the Ti5C2N3(100) surface (C2/m) (13.4 Å film) was studied in optB88-vdW, where its work function equals 3.50 eV. the WMo2(001) surface (Cmcm) (4.4 Å film) was studied in PBEsol, where its work function equals 4.56 eV. Within r2SCAN, the (10-10) surface of hcp Pd (P63/mmc) (9.4 Å film) is found to have a work function of 5.16 eV. When Pd (Fm-3m) is measured, the work function is 5.22 eV (polycrystal, photoelectric effect). A two-dimensional crystal of 1T-niobium disulphide (5 layers) was studied in r2SCAN, where its work function equals 5.49 eV. the 211 MAX phase vanadium aluminum carbide(11-20) surface (7.2 Å film) was studied in SCAN, where its work function equals 3.83 eV. Within PBEsol, the RuCuAl4(100) surface (I422) (8.9 Å film) is found to have a work function of 4.36 eV. P substituting for S in a sheet of MoSSe (25% P) was studied in PBEsol, where its work function equals 5.61 eV. Within PBEsol, the HfIr3(111) surface (Pm-3m) (6.8 Å film) is found to have a work function of 5.01 eV. the hexagonal tantalum disilicide(0001) surface (6.6 Å film) was studied in r²SCAN+rVV10, where its work function equals 4.27 eV. As measured, TaSi2 (P6222) has a work function of 4.71 eV (298 K). Within r2SCAN, the (010) surface of Ta3WMo2 (Amm2) (9.6 Å film) is found to have a work function of 3.88 eV. the Fe2CoNi(110) surface (P4/mmm) (4.1 Å film) was studied in PBEsol (remark: doubtful: the cells may differ in a second way, such as a distortion that only some of them made, so their differences needn't come from the stated change), where its work function equals 4.90 eV. Within r²SCAN+rVV10, the (110) surface of GdC2 (I4/mmm) (13.0 Å film) (remark: not the ground state) is found to have a work function of 2.56 eV. The (001) surface plane of Nb (niobium metal) (Im-3m) (11.6 Å film) was studied in r2SCAN, where its work function equals 3.49 eV. Experiment gives the (001) surface of Nb (Im-3m) a work function of 4.02 eV (bcc, single crystal, (001) face). The (101) surface plane of NiS (nickel monosulfide) (P42/mmc) (11.4 Å film) was studied in LDA, where its work function equals 5.31 eV. the SrRu2As2(100) surface (I4/mmm) (8.3 Å film) was studied in LDA, where its work function equals 4.27 eV. A two-dimensional crystal of YCl (yttrium monochloride) was studied in r2SCAN, where its work function equals 4.61 eV.